Computed values

With PBEsol ΔSCF on r²SCAN+rVV10 geometries, we obtain for a surface Mo atom (bonded to 10 Mo, and to O of the adsorbate; 0.1 Å above the adsorbate-free surface's top heavy atom; one of 4 alike) beside intact adsorbed Ti(OiPr)4 on bare (110)-oriented molybdenum surface (surface concentration Γ = 0.65 nm⁻²) (remark: its lab check passed, but had no case like this) a Mo 3d5/2 binding energy (referenced to the Fermi level, calibrated to one measured line) of 227.78 eV and a molybdenum 3d5/2 core-electron binding energy shift (ΔCEBE) from the same level in the substrate of -0.11 eV.